[r2SCAN+rVV10] Fe(111) deposited on Si(111) (remark: this method failed a lab check: work of separation): work of separation per unit area = 4.92 J/m^2